DFT results

## Ca2MoO5 (space group C2, no. 5), (100) face, slab thickness = 4.3 Å
HSEsol results
remark: doubtful: it includes the strain energy of another functional's geometry
E_surf: 1.39 J m⁻²

## NbWMo4 (space group Cmm2), (010) surface, 11.2 Å film
DFT-r2SCAN results
E_surf: 2.99 J m⁻²

## In3Ga2AsSb4 (space group Cm, no. 8), (010) face, slab thickness = 8.9 Å
DFT-HSE06 results
remark: doubtful: it includes the strain energy of another functional's geometry
E_surf: 0.45 J m⁻²

## ScTaRuFe (space group F-43m), (110) surface, 8.7 Å film
DFT-PBEsol results
E_surf: 2.49 J m⁻²

## NiCu (space group Pnma, no. 62), (100) face, slab thickness = 7.0 Å
HSEsol results
remark: doubtful: it includes the strain energy of another functional's geometry
E_surf: 1.57 J m⁻²

## InGaAl2O6 (space group C2/c), (001) surface, 5.2 Å film
DFT-r2SCAN results
E_surf: 1.22 J m⁻²

## Ti4VPd3 (space group P4/mmm, no. 123), (110) face, slab thickness = 4.1 Å
DFT-PBEsol results
E_surf: 2.03 J m⁻²

## double perovskite LiLa2ReO6, (010) face, slab thickness = 8.5 Å
DFT-r2SCAN results
E_surf: 1.17 J m⁻²